Calculated properties

compound & symmetry & case & method & formation energy E_f [eV] \\
\hline
tetragonal WTaO4 & P-421m & neutral tantalum vacancy defect, 24-site supercell, all Δμ = 0 relative to the elemental phases & r2SCAN & 3.33 \\